Calculated properties

Cu2Ag2In3Sn (space group Pmm2) by RPBE (remark: doubtful: it includes the strain energy of another functional's geometry) -> ΔH_mix relative to Cu4In3Sn (Pmm2) and Ag4In3Sn (Pmm2) 26.81 meV/atom